Simulation summary

MgBeSnPbP4 (I-4)
functional: DFT-r2SCAN
conduction-band effective mass: 0.33 m_e

Cd4FeOSe4 (I-4)
functional: SevenNet-l3i5 (machine-learned potential)
Voigt–Reuss–Hill shear modulus: 12.93 GPa
VRH Young's modulus: 35.83 GPa
elastic constant C11: 65.51 GPa
elastic constant C12: 42.00 GPa
elastic constant C13: 47.40 GPa
elastic constant C33: 65.30 GPa

CrMn2Ga (P4/mmm), (110) surface, 8.0 Å film
functional: DFT-r2SCAN
remark: doubtful
mean NN distance: 2.647 Å
z_max − z_min of the slab's atomic positions: 7.406 Å
minimum atomic pair distance r_min: 2.613 Å

Zr3N2S (P6_3/mmc), neutral sulfur monovacancy (V(S)), 48-atom supercell, referenced to the pure elements
functional: DFT-PBEsol
ΔE_f: 4.0 eV

UPt2Sn (P6_3/mmc), (11-20) slab, thickness t = 8.3 Å
functional: DFT-PBEsol
net spin moment: 0.4 μB per atom

cobalt distannide (I4/mcm)
functional: DFT-r2SCAN
DOS near E_F (about ±0.4 eV): 0.509 states/eV per atom

Y8As4P3S (R-3m), neutral yttrium monovacancy (V(Y)) (next to 3 As, 2 P and 1 S), supercell of 32 atoms
functional: DFT-PBEsol
DOS near E_F (about ±0.4 eV): 0.243 states/eV per atom

NiAl6 (R-3)
functional: WC
cell volume per atom: 15 Å^3/atom

BaY3Ru (P6_3/mmc)
functional: DFT-HSE06
remark: doubtful: it includes the strain energy of another functional's geometry
formation enthalpy: -0.2 eV per atom

MoPt4 (C2/m), zinc on the platinum site (Zn(Pt)), 1 out of 24
functional: OFR2
DOS near E_F (about ±0.4 eV): 0.786 states/eV per atom

LaCrS3 (Pnma), (001) surface, 13.0 Å film
functional: DFT-HSE06
ionization potential: 5.1 eV

BSi2P (I-42d)
functional: DFT-r2SCAN
formation enthalpy: -0.2 eV per atom

Mg3Y3AuAgCu (P3), neutral boron at an interstitial site (B(i)), supercell of 27 atoms
functional: r²SCAN+D3(BJ)
DOS near E_F (about ±0.4 eV): 0.686 states/eV per atom

Au5Sb3 (Pmm2)
functional: DFT-HSE06
remark: doubtful
DOS near E_F (about ±0.4 eV): 0.288 states/eV per atom

SrMgCu2Si2 (P-3m1), neutral hydrogen at an interstitial site (H(i)), supercell of 24 atoms
functional: r²SCAN+SOC
DOS near E_F (about ±0.4 eV): 0.338 states/eV per atom

HfTiTa2Cr2 (C2/m)
functional: DFT-r2SCAN
DOS near E_F (about ±0.4 eV): 0.948 states/eV per atom
enthalpy of mixing ΔH_mix from the Imma end members TiTaCr and HfTaCr: 13.84 meV atom⁻¹